DFT results

Q: What does PBEsol give for a single copper adatom on Al(111) whose surface layer is a quarter W (remark: not checked against measurements; the adatom is metastable, as it's lower once it enters or rearranges the surface; the added element's arrangement is assumed)?
A: The ΔE<sub>hop</sub>, easy direction is 0.388 eV.

Q: What does RPBE give for a single Ge adatom on Ta(100) (remark: the same calculation in r2SCAN+rVV10 missed its lab check on barriers)?
A: The ΔE<sub>hop</sub>, easy direction is 1.885 eV and the E<sub>exch</sub>, barrier for swapping with a top-layer atom is 2.280 eV.

Task: estimate the RPBE result for a single Fe adatom on Ru(0001), with a full layer of H in fcc hollows (remark: the same calculation in r2SCAN+rVV10 missed its lab check on barriers).
Answer: ΔE<sub>hop</sub>, easy direction 0.407 eV